Relaxed structures from a DFT study of the reaction Hf-O + NH3 → Hf-NH2 + H-O of one molecule with one Hf-O bond in amorphous Hf2Si2O5N2

They can include metastable forms, forms that only their symmetry keeps from distorting, and reference structures, such as a clean host or a free molecule. Many lattices were held, and may come from another functional. Learned potentials proposed many of the starting structures, and made any amorphous part.

A cell of the film with the gas or its products, at a minimum along the reaction's path (3 H, 20 Hf, 21 N, 50 O and 20 Si atoms), relaxed in r2SCAN+rVV10:
114
Lattice="11.4538 0.45 -0.1206 0.4542 11.0337 -0.2322 -0.1188 -0.2239 11.1051" pbc="T T T"
Si 10.478 0.688 -0.064
O 1.973 6.682 -0.071
N 7.54 10.192 -0.085
O 4.275 10.112 -0.038
Hf 5.379 0.323 0.061
N 4.59 7.048 0.139
Si 7.634 4.879 0.297
Hf 10.797 3.712 0.64
H 10.933 6.233 0.656
Si 6.19 6.851 0.693
O 9.635 1.841 0.754
Hf 2.357 0.776 0.862
H 1.076 5.592 0.879
O 0.303 0.065 1.042
Hf 3.062 8.159 0.968
O 8.812 4.201 1.198
O 3.056 4.28 1.247
N 11.648 5.65 1.155
O 11.746 8.89 1.203
N 6.262 5.198 1.273
O 4.22 1.388 1.378
Si 7.403 9.518 1.467
O 6.633 8.107 1.632
O 6.296 10.628 1.947
O 6.677 2.563 2.013
N 2.733 10.194 1.95
O 8.853 9.442 2.202
H 0.217 5.363 2.286
Hf 10.245 7.966 2.373
O 1.861 2.213 2.508
Hf 8.615 2.37 2.546
O 2.214 7.13 2.621
Hf 0.763 9.976 2.642
Si 2.913 3.516 2.655
O 10.595 3.709 2.789
O 8.931 6.518 2.794
O 4.33 8.536 2.999
Hf 6.106 4.36 3.087
Hf 5.547 1.256 3.244
O 4.411 3.132 3.236
Si 3.611 10 3.368
N 10.557 0.989 3.527
O 7.688 0.869 3.577
O 5.113 5.958 3.747
O 10.941 9.297 3.685
O 11.22 6.615 3.819
N 8.035 3.84 3.941
N 2.227 4.386 3.983
Hf 0.271 2.117 4.102
Hf 9.642 5.215 4.062
Si 4.699 7.445 4.235
N 4.076 0.192 4.339
Hf 1.742 6.401 4.317
Hf 9.511 10.709 4.329
N 2.238 9.925 4.491
O 5.986 8.139 4.85
O 8.382 9.187 4.856
O 6.094 2.447 5.075
N 3.347 7.44 5.259
N 10.604 3.416 5.459
O 1.981 2.253 5.557
Si 2.555 3.833 5.554
Si 2.466 8.777 5.817
Si 7.133 8.751 5.755
Hf 8.119 3.089 5.947
O 8.731 5.395 5.914
Hf 2.897 0.403 5.987
O 8.606 1.16 6.054
O 4.072 3.81 6.12
O 1.015 7.977 6.075
O 10.592 10.255 6.182
Si 5.198 2.707 6.421
O 1.838 5.021 6.443
O 6.572 10.088 6.455
O 10.119 7.54 6.622
O 7.525 7.58 6.808
Si 11.11 8.802 6.828
O 4.434 1.343 6.948
Si 8.813 6.623 7.001
N 3.029 9.806 7.035
Si 10.901 3.459 7.124
N 6.432 2.901 7.561
O 11.324 4.891 7.712
N 9.346 3.049 7.785
Hf 9.6 0.64 7.862
O 0.594 1.981 7.927
Hf 6.098 0.421 8.046
Si 1.288 5.192 8.039
O 11.206 9.329 8.359
N 8.816 5.865 8.519
O 0.926 6.678 8.5
N 8.458 11.023 8.581
O 5.378 10.378 8.95
Si 8.938 4.195 9.004
O 2.3 4.517 9.071
Hf 3.375 9.819 9.101
O 8.531 8.386 9.193
Si 6.113 3.184 9.274
N 10.792 1.022 9.523
Si 0.803 1.415 9.494
O 4.891 4.131 9.678
N 2.238 0.577 9.779
O 5.777 1.651 9.837
Si 8.589 9.873 9.831
N 7.562 3.741 9.932
Si 8.729 6.926 9.874
O 10.15 4.255 10.084
Hf 0.37 7.728 10.143
O 2.036 8.85 10.308
O 10.054 10.061 10.625
Hf 3.418 5.052 10.687
O 10.122 7.141 10.742
O 0.869 2.273 10.943
N 7.536 6.326 10.889

A cell of the film after the reaction (3 H, 20 Hf, 21 N, 50 O and 20 Si atoms), relaxed in r2SCAN+rVV10:
114
Lattice="11.4538 0.45 -0.1206 0.4542 11.0337 -0.2322 -0.1188 -0.2239 11.1051" pbc="T T T"
N 7.651 6.566 -0.191
Si 10.507 0.76 -0.083
O 1.949 6.729 -0.073
O 4.29 10.107 -0.02
N 7.583 10.184 -0.042
Hf 5.409 0.299 0.115
N 4.574 7.025 0.189
Si 7.635 4.882 0.327
O 9.673 1.911 0.73
Hf 10.809 3.918 0.717
Si 6.176 6.847 0.741
Hf 2.369 0.801 0.912
H 0.734 5.855 0.871
O 0.328 0.077 1.015
Hf 3.057 8.168 0.972
O 11.692 8.896 1.064
O 8.81 4.222 1.237
O 3.047 4.278 1.276
N 6.277 5.198 1.31
O 4.253 1.357 1.439
N 11.484 5.857 1.37
Si 7.48 9.479 1.512
O 6.637 8.1 1.662
O 6.696 2.541 2.026
N 2.73 10.19 1.954
O 6.356 10.594 1.985
O 8.94 9.328 2.207
H 0.619 5.134 2.283
Hf 10.401 7.722 2.398
Hf 8.643 2.325 2.537
O 1.893 2.217 2.555
Hf 0.748 9.914 2.579
Si 2.942 3.526 2.695
O 2.064 7.246 2.666
O 10.621 3.663 2.816
O 8.919 6.494 2.878
O 4.296 8.5 2.99
Hf 6.142 4.341 3.119
Hf 5.58 1.226 3.266
O 4.441 3.133 3.263
Si 3.604 9.982 3.376
N 10.575 0.933 3.495
O 7.726 0.826 3.571
O 11.013 9.207 3.645
O 5.155 5.955 3.783
N 8.056 3.767 3.961
N 2.266 4.423 4.006
O 11.188 6.571 4.034
Hf 0.281 2.051 4.12
Hf 9.658 5.155 4.085
Si 4.701 7.438 4.246
N 4.09 0.166 4.336
Hf 9.547 10.607 4.266
Hf 1.72 6.423 4.368
N 2.246 9.927 4.507
O 5.945 8.212 4.849
O 8.368 9.171 4.866
O 6.107 2.408 5.115
N 3.353 7.436 5.276
N 10.622 3.361 5.486
O 2.002 2.255 5.555
Si 2.567 3.841 5.573
Si 2.476 8.784 5.831
Si 7.112 8.771 5.762
O 8.718 5.364 5.894
Hf 2.913 0.402 5.978
Hf 8.144 3.016 5.96
O 8.643 1.103 6.06
O 4.084 3.807 6.145
O 1.034 7.954 6.089
O 10.602 10.196 6.119
Si 5.203 2.696 6.451
O 1.838 5.018 6.467
O 6.583 10.105 6.487
O 10.095 7.525 6.669
O 7.491 7.571 6.787
Si 11.112 8.77 6.814
O 4.431 1.335 6.972
Si 8.772 6.601 6.951
N 3.026 9.821 7.053
Si 10.905 3.482 7.152
N 6.427 2.874 7.607
O 11.267 4.961 7.699
N 9.358 3.044 7.814
Hf 9.645 0.552 7.851
O 0.652 2.095 7.978
Si 1.252 5.233 8.042
Hf 6.122 0.444 8.075
O 11.182 9.404 8.317
N 8.659 5.829 8.457
O 0.915 6.736 8.485
N 8.474 11.032 8.592
Si 8.89 4.185 9.004
O 5.41 10.386 8.983
O 2.233 4.549 9.1
Hf 3.404 9.911 9.107
O 8.541 8.415 9.209
Si 6.086 3.176 9.319
N 10.836 1.043 9.49
Si 0.816 1.496 9.531
O 4.855 4.119 9.717
N 2.258 0.662 9.842
Si 8.586 6.914 9.761
O 5.779 1.643 9.888
Si 8.606 9.907 9.856
N 7.544 3.736 9.97
O 10.099 4.403 10.102
Hf 0.405 7.849 10.129
O 2.082 8.882 10.263
H 10.436 5.98 10.383
O 10.167 6.944 10.427
O 10.09 10.108 10.596
Hf 3.364 5.055 10.71
O 0.799 2.367 10.971

A cell of the film after the gas was taken out (20 Hf, 20 N, 50 O and 20 Si atoms), relaxed in r2SCAN+rVV10:
110
Lattice="11.4538 0.45 -0.1206 0.4542 11.0337 -0.2322 -0.1188 -0.2239 11.1051" pbc="T T T"
N 7.623 6.547 -0.19
Si 10.514 0.727 -0.074
O 1.896 6.655 -0.09
O 10.23 7.307 -0.073
O 4.254 10.122 -0.073
N 7.496 10.108 -0.142
Hf 5.378 0.301 0.033
N 4.536 7.008 0.142
Si 7.614 4.876 0.323
O 9.697 1.935 0.734
Hf 10.757 3.704 0.672
Si 6.135 6.825 0.702
Hf 2.382 0.763 0.871
O 0.326 0.112 1.041
Hf 3.002 8.136 0.955
O 2.982 4.24 1.244
O 8.804 4.219 1.234
N 6.24 5.178 1.298
O 0.413 8.485 1.272
O 4.249 1.377 1.371
Si 7.375 9.472 1.433
O 6.564 8.091 1.633
N 2.75 10.166 1.933
O 6.315 10.626 1.915
O 6.696 2.556 2.026
O 8.837 9.389 2.129
Hf 10.244 7.906 2.188
O 1.892 2.164 2.529
Hf 8.608 2.355 2.578
O 2.271 7.082 2.577
Hf 0.764 10.013 2.637
Si 2.911 3.492 2.66
O 10.747 3.894 2.751
O 8.877 6.559 2.806
O 4.359 8.53 3.038
Hf 6.119 4.351 3.119
Hf 5.545 1.241 3.228
O 4.421 3.128 3.222
Si 3.617 9.982 3.359
N 10.544 1.059 3.497
O 7.684 0.848 3.584
O 11.229 6.628 3.631
O 10.912 9.3 3.556
O 5.117 5.936 3.766
N 8.105 3.83 3.941
N 2.222 4.354 3.987
Hf 0.279 2.183 4.102
Hf 9.641 5.299 4.066
Hf 1.721 6.371 4.244
N 4.078 0.184 4.321
Si 4.692 7.421 4.26
Hf 9.509 10.657 4.301
N 2.229 9.921 4.469
O 8.34 9.179 4.831
O 5.971 8.053 4.956
O 6.112 2.496 5.065
N 3.311 7.412 5.238
N 10.592 3.433 5.47
O 1.977 2.25 5.565
Si 2.552 3.835 5.567
Si 2.45 8.761 5.791
Si 7.127 8.751 5.786
O 8.704 5.432 5.94
Hf 2.904 0.4 5.972
Hf 8.167 3.077 5.966
O 8.645 1.14 6.071
O 4.067 3.819 6.136
O 1.005 7.961 6.052
O 10.586 10.197 6.118
Si 5.21 2.723 6.418
O 1.806 5.029 6.422
O 6.56 10.115 6.427
O 10.14 7.513 6.618
Si 11.123 8.779 6.833
O 4.447 1.347 6.917
O 7.572 7.657 6.905
N 3.014 9.801 7.009
Si 10.897 3.47 7.137
Si 8.822 6.638 7.058
N 6.433 2.898 7.575
O 11.303 4.909 7.719
N 9.353 3.066 7.815
Hf 9.639 0.532 7.855
O 0.612 2.018 7.933
Hf 6.113 0.432 8.035
Si 1.259 5.226 8.014
O 11.19 9.413 8.332
O 0.853 6.706 8.477
N 8.86 5.886 8.586
N 8.465 10.963 8.562
O 5.352 10.4 8.911
Si 8.947 4.205 9.037
O 2.292 4.56 9.026
Hf 3.345 9.842 9.078
Si 6.105 3.182 9.293
O 8.766 8.349 9.286
N 10.799 1.047 9.511
Si 0.802 1.458 9.498
O 4.861 4.091 9.724
N 2.225 0.605 9.793
O 5.812 1.635 9.845
Si 8.613 9.86 9.847
N 7.56 3.744 9.954
Si 8.788 6.891 9.999
O 10.141 4.323 10.146
Hf 0.362 7.689 10.197
O 2.013 8.83 10.256
Hf 3.342 5.031 10.694
O 10.033 10.137 10.693
O 0.835 2.338 10.939

A cell of the film with the gas or its products, at a minimum along the reaction's path (3 H, 20 Hf, 21 N, 50 O and 20 Si atoms), relaxed in r2SCAN+rVV10:
114
Lattice="11.4538 0.45 -0.1206 0.4542 11.0337 -0.2322 -0.1188 -0.2239 11.1051" pbc="T T T"
O 4.351 10.032 -0.207
Si 10.443 0.739 -0.084
N 7.756 6.576 -0.136
O 2.108 6.892 -0.054
N 7.528 10.172 -0.137
Hf 5.397 0.337 -0.006
N 4.713 7.137 0.029
H 0.383 5.534 0.233
Si 7.62 4.893 0.306
Hf 3.255 8.462 0.623
O 9.527 1.833 0.727
Hf 10.694 3.71 0.653
Si 6.253 6.894 0.697
Hf 2.313 0.973 0.822
O 0.282 0.233 1.023
H 1.463 4.582 0.967
N 0.507 4.949 1.057
O 0.519 8.672 1.109
O 8.748 4.182 1.237
O 4.217 1.389 1.302
O 3.151 4.376 1.338
N 6.244 5.238 1.27
Si 7.415 9.537 1.437
O 6.652 8.125 1.688
N 2.771 10.311 1.826
H 0.602 5.602 1.871
O 6.274 10.629 1.877
O 6.637 2.561 2.003
Hf 10.42 8.033 1.989
O 8.882 9.487 2.123
O 1.85 2.308 2.478
Hf 8.59 2.357 2.57
Hf 0.763 10.091 2.588
Si 2.913 3.579 2.735
O 10.578 3.736 2.799
O 9.392 6.559 2.765
O 0.73 6.793 2.891
O 4.065 8.396 2.858
Hf 6.082 4.336 3.072
Hf 5.536 1.233 3.218
O 4.389 3.095 3.271
Si 3.559 9.976 3.261
O 7.639 0.84 3.542
N 10.49 1.039 3.489
O 10.914 9.356 3.489
O 5.063 5.929 3.731
N 7.971 3.818 3.953
Hf 0.209 2.137 4.135
N 2.215 4.413 4.06
Hf 9.633 5.187 4.133
Si 4.531 7.384 4.174
Hf 9.432 10.603 4.228
N 4.081 0.095 4.265
N 2.17 9.94 4.369
Hf 1.343 6.26 4.623
O 5.74 8.22 4.806
O 8.22 9.152 4.767
O 6.069 2.359 5.076
O 11.107 6.006 5.078
N 3.138 7.395 5.126
O 1.976 2.243 5.55
N 10.464 3.266 5.494
Si 2.569 3.822 5.606
Si 6.973 8.738 5.692
Si 2.349 8.781 5.693
Hf 2.916 0.394 5.89
Hf 8.095 3.054 5.954
O 8.557 5.367 5.955
O 8.476 1.093 6.084
O 4.105 3.814 6.1
O 0.902 7.996 6.069
O 10.511 10.237 6.074
Si 5.184 2.68 6.405
O 6.5 10.099 6.417
O 1.921 4.946 6.612
O 7.35 7.554 6.747
O 9.917 7.652 6.708
Si 10.991 8.828 6.808
O 4.39 1.332 6.922
N 2.965 9.807 6.9
Si 8.672 6.631 7
Si 10.834 3.437 7.135
N 6.399 2.883 7.559
Hf 9.61 0.606 7.809
N 9.29 3.044 7.82
O 11.294 4.845 7.75
O 0.55 1.962 7.889
Hf 6.187 0.472 7.961
Si 1.235 5.162 8.135
O 11.177 9.444 8.296
N 8.796 5.896 8.535
O 0.82 6.663 8.529
N 8.478 10.996 8.552
Hf 3.424 9.984 8.913
O 5.413 10.464 8.861
Si 8.883 4.218 9.003
O 8.609 8.371 9.207
Si 6.069 3.202 9.264
O 2.201 4.572 9.263
N 10.763 1.052 9.505
Si 0.768 1.453 9.468
N 2.253 0.693 9.742
O 4.829 4.132 9.662
O 5.803 1.661 9.814
Si 8.604 9.869 9.81
N 7.499 3.791 9.929
Si 8.815 6.926 9.917
O 2.1 8.947 10.015
O 10.054 4.32 10.123
Hf 0.412 7.859 10.101
O 10.063 10.082 10.616
Hf 3.474 5.159 10.736
O 10.198 7.22 10.841
O 0.811 2.32 10.908

A cell of the film with the gas or its products, at a minimum along the reaction's path (3 H, 20 Hf, 21 N, 50 O and 20 Si atoms), relaxed in r2SCAN+rVV10:
114
Lattice="11.4538 0.45 -0.1206 0.4542 11.0337 -0.2322 -0.1188 -0.2239 11.1051" pbc="T T T"
Si 10.448 0.751 -0.113
O 1.966 6.76 -0.074
O 4.307 9.934 -0.132
N 7.531 10.183 -0.112
Hf 5.342 0.261 0.031
N 4.586 7.035 0.053
Si 7.586 4.874 0.27
O 9.61 1.897 0.702
Hf 10.734 3.918 0.661
H 0.599 5.715 0.689
Si 6.167 6.842 0.655
Hf 3.147 8.322 0.746
Hf 2.267 0.897 0.873
O 0.272 0.089 0.992
O 8.741 4.203 1.199
N 6.208 5.189 1.237
O 0.37 8.452 1.193
O 2.993 4.322 1.271
N 11.452 5.822 1.332
O 4.187 1.322 1.35
Si 7.415 9.478 1.438
O 6.578 8.098 1.6
H 1.646 6.613 1.905
N 2.72 10.237 1.873
O 6.29 10.587 1.918
O 6.645 2.54 1.992
O 8.874 9.335 2.133
H 0.636 5.069 2.193
Hf 10.301 7.72 2.194
O 1.838 2.249 2.519
Hf 8.604 2.33 2.506
O 2.119 7.048 2.639
Hf 0.726 9.94 2.558
Si 2.898 3.545 2.676
O 10.547 3.673 2.793
O 8.86 6.505 2.825
O 4.234 8.5 2.918
Hf 6.097 4.342 3.053
Hf 5.546 1.22 3.207
O 4.394 3.121 3.21
Si 3.568 9.993 3.299
O 7.675 0.814 3.52
N 10.516 0.941 3.467
O 10.94 9.182 3.523
O 5.087 5.943 3.719
N 8.001 3.782 3.928
O 11.161 6.568 3.906
N 2.218 4.394 4.014
Hf 0.211 2.066 4.086
Hf 9.584 5.184 4.06
Si 4.639 7.429 4.165
Hf 9.49 10.569 4.201
N 4.049 0.161 4.284
N 2.187 9.919 4.416
Hf 1.622 6.334 4.5
O 5.875 8.18 4.815
O 8.295 9.158 4.82
O 6.055 2.389 5.068
N 3.272 7.448 5.178
O 1.946 2.236 5.545
N 10.564 3.355 5.454
Si 2.528 3.804 5.57
Si 7.05 8.738 5.726
Si 2.405 8.792 5.748
Hf 2.881 0.398 5.921
Hf 8.105 2.999 5.924
O 8.677 5.363 5.898
O 8.591 1.08 6.021
O 4.04 3.791 6.137
O 0.984 7.931 6.061
O 10.571 10.179 6.053
Si 5.165 2.672 6.41
O 1.801 5.033 6.434
O 6.518 10.075 6.447
O 10.051 7.518 6.6
O 7.441 7.546 6.755
Si 11.051 8.766 6.785
O 4.382 1.315 6.926
Si 8.738 6.602 6.97
N 2.948 9.82 6.975
Si 10.851 3.462 7.119
N 6.387 2.841 7.563
O 11.246 4.933 7.643
Hf 9.613 0.525 7.805
N 9.3 3.041 7.767
O 0.6 2.079 7.95
Hf 6.106 0.431 8.017
Si 1.196 5.226 8.041
O 11.112 9.401 8.282
N 8.75 5.868 8.495
O 0.82 6.715 8.483
N 8.446 11.001 8.541
O 5.333 10.409 8.901
Si 8.869 4.194 8.969
Hf 3.335 9.917 9.02
O 2.211 4.564 9.074
O 8.497 8.384 9.155
Si 6.052 3.149 9.276
N 10.785 1.033 9.461
Si 0.762 1.484 9.503
O 4.799 4.063 9.677
N 2.219 0.667 9.813
O 5.77 1.611 9.846
Si 8.576 9.867 9.803
N 7.498 3.744 9.907
Si 8.707 6.929 9.855
O 10.077 4.301 10.047
Hf 0.297 7.796 10.145
O 2.011 8.892 10.153
O 10.048 10.093 10.583
Hf 3.362 5.066 10.683
O 10.078 7.201 10.737
N 7.524 6.321 10.881
O 0.771 2.331 10.969

A cell of the film with the gas or its products, at a minimum along the reaction's path (3 H, 20 Hf, 21 N, 50 O and 20 Si atoms), relaxed in r2SCAN+rVV10:
114
Lattice="11.4538 0.45 -0.1206 0.4542 11.0337 -0.2322 -0.1188 -0.2239 11.1051" pbc="T T T"
Si 10.425 0.778 -0.078
N 7.709 6.567 -0.109
O 2.003 6.85 -0.062
O 4.276 9.996 -0.097
N 7.521 10.224 -0.061
Hf 5.33 0.299 0.075
N 4.613 7.082 0.134
H 10.938 6.302 0.319
Si 7.584 4.887 0.358
O 9.59 1.931 0.745
Hf 10.751 3.907 0.735
Si 6.193 6.904 0.731
Hf 3.143 8.376 0.744
Hf 2.259 0.914 0.887
O 0.249 0.136 1.034
O 11.233 5.821 1.184
O 0.368 8.523 1.182
O 8.745 4.246 1.303
O 4.156 1.378 1.37
O 2.973 4.359 1.369
N 6.245 5.267 1.361
Si 7.427 9.593 1.521
O 6.662 8.154 1.68
N 2.699 10.258 1.91
O 6.218 10.644 1.927
O 6.613 2.583 2.025
H 8.349 6.663 2.185
O 8.808 9.673 2.318
Hf 11.038 7.583 2.399
O 1.801 2.246 2.562
Hf 8.564 2.354 2.558
Hf 0.701 10.014 2.599
Si 2.847 3.552 2.752
O 10.568 3.691 2.858
O 1.601 7.049 2.903
N 9.004 6.754 2.958
O 4.112 8.427 2.95
Hf 6.052 4.341 3.134
Hf 5.495 1.25 3.253
O 4.352 3.115 3.272
Si 3.532 9.972 3.334
N 10.475 0.985 3.53
H 8.637 7.536 3.525
O 7.589 0.917 3.63
O 10.957 9.24 3.575
O 5.025 5.927 3.813
N 7.971 3.813 3.982
N 2.187 4.328 4.129
Hf 0.22 2.066 4.151
Hf 9.641 5.077 4.216
Si 4.593 7.423 4.239
Hf 9.408 10.555 4.167
N 4.055 0.111 4.314
O 11.139 6.463 4.251
N 2.164 9.931 4.458
Hf 1.642 6.27 4.665
O 5.869 8.203 4.783
O 8.293 9.107 4.91
O 6.011 2.449 5.134
N 3.276 7.454 5.302
N 10.575 3.415 5.513
O 1.926 2.169 5.627
Si 2.493 3.738 5.676
Si 7.005 8.731 5.774
Si 2.359 8.798 5.791
Hf 2.901 0.366 5.96
Hf 8.027 2.991 5.994
O 8.638 5.351 5.962
O 8.513 1.087 6.098
O 0.937 7.947 6.098
O 10.512 10.188 6.067
O 4 3.781 6.243
Si 5.137 2.686 6.492
O 6.471 10.068 6.488
O 1.781 4.926 6.581
O 9.984 7.533 6.706
O 7.359 7.518 6.798
Si 10.996 8.784 6.798
O 4.386 1.305 6.976
Si 8.674 6.596 7.027
N 2.91 9.828 7.012
Si 10.805 3.512 7.194
N 6.357 2.876 7.638
Hf 9.595 0.522 7.832
N 9.253 3.05 7.809
O 11.171 4.984 7.752
O 0.565 2.141 8.003
Hf 6.114 0.435 8.058
Si 1.169 5.199 8.15
O 11.104 9.421 8.293
N 8.643 5.834 8.535
O 0.91 6.738 8.486
N 8.437 10.991 8.58
O 5.348 10.412 8.945
Si 8.811 4.172 9.037
Hf 3.342 9.971 9.031
O 2.116 4.524 9.239
O 8.477 8.383 9.237
Si 5.998 3.18 9.354
N 10.77 1.055 9.495
Si 0.745 1.516 9.539
N 2.216 0.714 9.821
O 4.755 4.099 9.769
O 5.731 1.628 9.879
Si 8.709 6.906 9.868
Si 8.564 9.877 9.86
N 7.449 3.747 10.004
O 10.021 4.244 10.115
Hf 0.351 7.826 10.108
O 2.015 8.971 10.156
O 10.214 7.071 10.515
O 10.037 10.114 10.619
Hf 3.305 5.111 10.788
O 0.772 2.339 11.018

A cell of the film after the reaction (3 H, 20 Hf, 21 N, 50 O and 20 Si atoms), relaxed in r2SCAN+rVV10:
114
Lattice="11.4538 0.45 -0.1206 0.4542 11.0337 -0.2322 -0.1188 -0.2239 11.1051" pbc="T T T"
O 10.236 7.376 -0.162
N 7.587 6.602 -0.139
N 7.458 10.13 -0.088
Si 10.408 0.814 -0.025
O 1.829 6.644 0.014
O 4.172 10.081 -0.035
Hf 5.295 0.277 0.087
N 4.479 7.061 0.224
Si 7.571 4.923 0.366
O 9.592 1.978 0.796
Hf 10.804 3.957 0.769
Si 6.097 6.9 0.759
Hf 2.278 0.842 0.898
H 0.922 5.67 0.869
Hf 2.901 8.218 0.932
O 0.241 0.156 1.074
O 0.44 8.579 1.122
O 3.004 4.296 1.323
O 8.788 4.35 1.294
O 4.162 1.4 1.388
N 6.224 5.261 1.376
O 0.215 5.249 1.484
Si 7.381 9.558 1.518
O 6.591 8.139 1.715
O 6.218 10.657 1.93
N 2.676 10.22 1.953
O 6.632 2.615 2.059
H 8.218 6.656 2.248
Hf 10.933 7.57 2.151
O 8.768 9.642 2.305
O 1.795 2.236 2.577
Hf 8.576 2.403 2.594
Si 2.852 3.534 2.73
O 1.713 7.216 2.737
Hf 0.698 10.01 2.65
O 10.528 3.692 2.889
N 8.986 6.744 2.908
O 4.163 8.464 3.012
Hf 6.046 4.351 3.164
Hf 5.494 1.263 3.26
O 4.35 3.115 3.289
Si 3.537 9.986 3.371
H 8.706 7.54 3.508
O 10.924 9.168 3.476
O 7.61 0.925 3.631
N 10.486 0.971 3.572
O 5.007 5.937 3.809
N 7.975 3.87 4.016
N 2.212 4.389 4.075
O 11.156 6.501 4.064
Hf 9.398 10.531 4.145
Hf 0.218 2.077 4.153
N 4.041 0.147 4.343
Hf 9.656 5.117 4.275
Si 4.612 7.429 4.276
Hf 1.644 6.349 4.488
N 2.161 9.948 4.496
O 5.906 8.125 4.876
O 8.301 9.095 4.934
O 6.013 2.473 5.142
N 3.265 7.454 5.297
N 10.566 3.425 5.518
O 1.932 2.237 5.611
Si 2.5 3.817 5.637
Si 7.034 8.721 5.833
Si 2.374 8.8 5.819
Hf 2.871 0.397 5.992
Hf 8.034 3 6.024
O 8.66 5.391 6.034
O 10.52 10.192 6.046
O 8.518 1.097 6.115
O 0.947 7.947 6.091
O 3.999 3.816 6.242
Si 5.131 2.71 6.5
O 1.764 5.021 6.504
O 6.471 10.072 6.496
O 10.023 7.538 6.694
Si 11.015 8.802 6.786
O 7.415 7.564 6.913
O 4.378 1.329 6.987
N 2.93 9.827 7.039
Si 8.726 6.626 7.117
Si 10.817 3.48 7.197
N 6.362 2.877 7.647
O 11.226 4.934 7.747
Hf 9.581 0.506 7.845
N 9.261 3.07 7.832
O 0.549 2.061 7.992
Hf 6.075 0.423 8.079
Si 1.187 5.224 8.094
O 11.115 9.462 8.283
O 0.797 6.717 8.525
N 8.78 5.884 8.641
N 8.413 10.969 8.585
O 5.3 10.398 8.959
Si 8.874 4.194 9.079
O 2.218 4.572 9.118
Hf 3.299 9.884 9.094
O 8.673 8.379 9.276
Si 6.049 3.165 9.367
N 10.713 1.065 9.532
Si 0.709 1.482 9.556
N 2.144 0.626 9.837
O 4.807 4.087 9.789
O 5.756 1.618 9.903
Si 8.557 9.882 9.884
N 7.49 3.761 10.019
Si 8.742 6.93 10.017
O 10.096 4.26 10.139
Hf 0.232 7.82 10.116
O 2.002 8.772 10.197
O 10 10.16 10.681
Hf 3.326 5.06 10.754
O 0.777 2.339 11.012

A cell of the film with the gas or its products, at a minimum along the reaction's path (3 H, 20 Hf, 21 N, 50 O and 20 Si atoms), relaxed in r2SCAN+rVV10:
114
Lattice="11.173 -0.1768 -0.0694 -0.1798 10.9036 -0.0753 -0.0705 -0.0753 11.4822" pbc="T T T"
Si 7.134 10.221 -0.102
O 7.723 0.889 0.121
H 10.746 2.541 0.059
O 3.353 8.686 0.293
O 4.829 5.011 0.466
O 9.618 6.174 0.487
N 5.763 7.551 0.611
Hf 9.823 8.296 0.695
O 4.168 0.276 0.977
O 0.689 4.64 0.962
O 10.354 10.212 1.004
N 6.596 3.314 1.054
Hf 3.812 6.704 1.123
Si 7.471 1.937 1.389
O 6.898 9.87 1.533
O 1.363 1.463 1.646
Si 6.72 8.228 1.803
O 8.98 2.17 1.998
O 0.057 7.617 2.034
O 8.281 7.751 2.037
Si 0.391 0.229 2.122
O 3.177 4.939 2.194
Hf 1.86 3.478 2.322
Hf 10.498 5.47 2.355
O 3.621 2.409 2.503
Hf 5.031 3.941 2.458
O 6.587 1.323 2.622
Hf 3.212 0.44 2.722
O 5.791 5.728 2.916
N 3.207 7.557 2.925
N 1.271 10.107 2.865
O 8.727 5.185 3.038
N 11.018 3.569 3.196
O 10.759 0.776 3.34
Si 9.957 2.268 3.269
N 6.212 8.274 3.443
Hf 1.335 8.055 3.595
N 4.311 9.993 3.639
Hf 6.357 10.636 3.65
Si 4.5 8.236 3.747
Hf 7.397 6.397 3.831
O 5.384 3.601 4.408
O 2.182 3.676 4.352
N 0.113 6.37 4.538
O 8.104 10.736 4.485
O 10.744 8.732 4.606
N 2.681 0.863 4.838
O 9.325 2.277 4.775
Hf 0.593 10.726 4.931
O 8.764 7.017 5.295
Si 2.311 2.398 5.371
Hf 0.113 4.283 5.389
Si 10.34 7.38 5.429
O 4.337 7.889 5.352
O 1.962 9.226 5.352
O 5.676 0.735 5.519
Si 9.003 0.837 5.607
Hf 3.775 10.146 5.64
Si 5.662 4.393 5.756
N 6.761 5.711 5.772
O 0.761 2.378 5.878
N 10.357 0.036 6.226
O 4.33 5.322 6.335
O 3.227 2.926 6.601
O 1.693 5.105 6.631
O 7.943 1.361 6.697
Si 6.337 1.541 6.819
O 5.44 9.361 6.819
N 5.921 3.23 6.997
Si 3.131 4.471 7.039
N 10.164 4.686 6.997
Hf 5.56 7.288 6.971
Hf 8.418 5.904 7.206
N 10.312 7.432 7.214
O 3.498 0.008 7.559
Si 10.677 0.36 7.842
O 7.533 7.81 7.87
Hf 0.548 6.137 7.981
O 10.299 1.878 8.073
O 5.995 0.856 8.252
O 1.071 0.319 8.379
O 7.981 4.014 8.393
O 6.177 5.702 8.371
Si 6.338 4.044 8.458
O 1.862 7.535 8.528
O 3.277 4.542 8.633
Hf 4.919 10.071 8.598
O 9.636 10.289 8.728
Si 2.595 0.463 8.85
O 4.921 7.901 8.845
Hf 9.333 8.384 8.853
Hf 9.968 3.505 8.982
O 3.096 1.931 9.294
O 8.94 6.281 9.427
N 0.392 4.945 9.624
Si 3.627 3.397 9.753
N 5.4 3.523 9.839
N 2.967 10.179 9.866
Hf 6.386 7.481 10.204
Hf 1.775 8.199 10.323
O 10.88 8.175 10.388
H 10.345 1.148 10.628
N 10.864 2.032 10.637
N 5.586 9.852 10.582
H 0.685 1.974 10.685
O 9.036 3.823 10.766
Si 8.733 5.374 10.793
N 8.046 8.806 10.763
O 7.077 5.478 10.92
O 2.564 3.73 10.966
Si 1.396 4.966 11.003
Si 6.022 4.207 11.295
N 2.174 6.438 11.253
Si 3.981 9.993 11.262
